DFT results

Q: What does PBE give for a neutral vacancy on the nitrogen sublattice (site 8 of 8) in monoclinic SnGe₂Si₃N₈ in Pm (28 atoms/cell) (remark: doubtful)?
A: The total spin moment ms of the cell is 0.125 Bohr magnetons and the maximum spin magnetic moment on a single atom is 0.011 Bohr magnetons.

Q: What does PBE+D3(BJ) give for Cd substituting for Al in InAlO3 in R32 (12.5% Cd)?
A: The total spin moment ms of the cell is 1 Bohr magnetons and the maximum spin magnetic moment on a single atom is 0.109 Bohr magnetons.

Q: What does LAK give for a neutral vacancy on the phosphorus sublattice in trigonal Al₂NP in P3m1 (36-atom supercell, -2% in-plane biaxial strain, (0001)-oriented in the ordered crystal's frame)?
A: The total spin moment ms of the cell is 1 Bohr magnetons and the maximum spin magnetic moment on a single atom is 0.137 Bohr magnetons.

Task: estimate the PBEsol result for a chlorine-for-sulfur substitution (site 2 of 2) in α-NaS (Cl doping level: 16.7%) (remark: doubtful).
Answer: total spin moment ms of the cell 0.200 Bohr magnetons and maximum spin magnetic moment on a single atom 0.091 Bohr magnetons

Q: What does PBE+D3 give for N substituting for O (next to 2 Mg and 4 Zn) in MgZnO2 in Pmmn (under -2% of biaxial strain in the (010) plane, 1 in 16)?
A: The total spin moment ms of the cell is 1 Bohr magnetons and the maximum spin magnetic moment on a single atom is 0.433 Bohr magnetons.

Task: estimate the PBEsol result for a neutral vacancy on the silicon sublattice in tetragonal ordered Sn₀.₅Si₀.₅O₂ in P-42₁m (24 atoms/cell).
Answer: total spin moment ms of the cell 3.965 Bohr magnetons and maximum spin magnetic moment on a single atom 0.529 Bohr magnetons

Q: What does PBEsol give for a neutral vacancy on the bromine sublattice in a sheet of Ge₂PBr (32-atom simulation cell, biaxially strained in-plane by +2%) (remark: doubtful: the moment doesn't fit the electron count, so bands are partly filled on this k-mesh)?
A: The total spin moment ms of the cell is 0.555 Bohr magnetons and the maximum spin magnetic moment on a single atom is 0.040 Bohr magnetons.

Task: estimate the vdW-DF2 result for a gallium-for-zinc substitution (site 1 of 2) in rhombohedral ordered Mg₀.₅Zn₀.₅Te in R3m (substitution level 1/8) (remark: doubtful: the moment doesn't fit the electron count, so bands are partly filled on this k-mesh).
Answer: total spin moment ms of the cell 0.532 Bohr magnetons and maximum spin magnetic moment on a single atom 0.133 Bohr magnetons

Task: estimate the WC result for an arsenic-for-sulfur substitution (site 2 of 3) in trigonal ordered CdS₀.₇₅Te₀.₂₅ in P3m1 (substitution level 1/12) (remark: doubtful: the moment doesn't fit the electron count, so bands are partly filled on this k-mesh).
Answer: total spin moment ms of the cell 0.552 Bohr magnetons and maximum spin magnetic moment on a single atom 0.088 Bohr magnetons

Q: What does PBE+U give for an oxygen-for-fluorine substitution in cubic perovskite KNiF₃ in Pm-3m (O doping level: 16.7%) (remark: not the ground state)?
A: The total spin moment ms of the cell is 4.912 Bohr magnetons and the maximum spin magnetic moment on a single atom is 1.789 Bohr magnetons.

Q: What does r2SCAN give for a neutral aluminum antisite on the phosphorus site in 2H-AlP (36 atoms/cell)?
A: The total spin moment ms of the cell is 1.999 Bohr magnetons and the maximum spin magnetic moment on a single atom is 0.183 Bohr magnetons.

Q: What does r²SCAN+rVV10 give for an iodine-for-sulfur substitution (site 1 of 4) in hexagonal AlS in P6₃mc (substitution level 1/24) (remark: doubtful)?
A: The total spin moment ms of the cell is 0.375 Bohr magnetons and the maximum spin magnetic moment on a single atom is 0.018 Bohr magnetons.

Task: estimate the PBE result for a nitrogen-for-oxygen substitution in rhombohedral GaAlO₃ in R-3 (N doping level: 8.33%).
Answer: total spin moment ms of the cell 1 Bohr magnetons and maximum spin magnetic moment on a single atom 0.273 Bohr magnetons

Task: estimate the HSE06 result for a neutral bismuth antisite on the thallium site in rhombohedral TlBiSe₂ in R-3m (28-atom supercell, +1.2% in-plane biaxial strain, (0001)-oriented in the ordered crystal's frame) (remark: doubtful).
Answer: total spin moment ms of the cell 0.000 Bohr magnetons

Q: What does PBEsol give for a neutral vacancy on the silicon sublattice in B20 CoSi (32 atoms/cell) (remark: doubtful: the moment doesn't fit the electron count, so bands are partly filled on this k-mesh)?
A: The total spin moment ms of the cell is 2.668 Bohr magnetons and the maximum spin magnetic moment on a single atom is 0.237 Bohr magnetons.

Task: estimate the PBE+D3(BJ) result for a neutral vacancy on the chlorine sublattice in beta-MgCl₂ in P-3m1 (27 atoms/cell).
Answer: total spin moment ms of the cell 1 Bohr magnetons and maximum spin magnetic moment on a single atom 0.042 Bohr magnetons

Q: What does PBE give for a sulfur-for-nitrogen substitution (site 5 of 6) in monoclinic InGaAl₄N₆ in Cm (S doping level: 16.7%) (remark: doubtful)?
A: The total spin moment ms of the cell is 0.440 Bohr magnetons and the maximum spin magnetic moment on a single atom is 0.070 Bohr magnetons.

Task: estimate the revPBE result for an arsenic-for-sulfur substitution in trigonal HfSnSSe₃ in P3m1 (substitution level 1/4) (remark: doubtful: the moment doesn't fit the electron count, so bands are partly filled on this k-mesh).
Answer: total spin moment ms of the cell 0.886 Bohr magnetons and maximum spin magnetic moment on a single atom 0.114 Bohr magnetons

Q: What does WC give for a neutral Y-on-Ag antisite in Cs2AgYF6 in Fm-3m (40-atom cell) (remark: doubtful)?
A: The total spin moment ms of the cell is 0.354 Bohr magnetons and the maximum spin magnetic moment on a single atom is 0.168 Bohr magnetons.

Q: What does SCAN give for a neutral vacancy on the silicon sublattice (site 1 of 2) in monoclinic ordered Ge₀.₂₅Si₀.₇₅O₂ in C2/m (36 atoms/cell)?
A: The total spin moment ms of the cell is 3.926 Bohr magnetons and the maximum spin magnetic moment on a single atom is 0.420 Bohr magnetons.

Task: estimate the PBE result for a neutral native tantalum interstitial in monoclinic Ba₂LaTaO₆ in C2/m (30 atoms/cell) (remark: doubtful).
Answer: total spin moment ms of the cell 3 Bohr magnetons and maximum spin magnetic moment on a single atom 0.792 Bohr magnetons

Task: estimate the LDA result for a cadmium-for-aluminum substitution in α-RbAlF₄ in P4/mbm (substitution level 1/4).
Answer: total spin moment ms of the cell 0.999 Bohr magnetons and maximum spin magnetic moment on a single atom 0.194 Bohr magnetons

Task: estimate the r2SCAN result for an indium-for-zinc substitution (site 1 of 3) in trigonal ordered Mg₀.₂₅Zn₀.₇₅O in P3m1 (In doping level: 16.7%) (remark: doubtful).
Answer: total spin moment ms of the cell 0.120 Bohr magnetons and maximum spin magnetic moment on a single atom 0.025 Bohr magnetons

Q: What does HSE06 give for a phosphorus-for-sulfur substitution (site 1 of 3) in monoclinic Cd₄ZnS₃Se₂ in Cm (substitution level 1/9) (remark: doubtful)?
A: The total spin moment ms of the cell is 0.000 Bohr magnetons and the maximum spin magnetic moment on a single atom is 0.054 Bohr magnetons.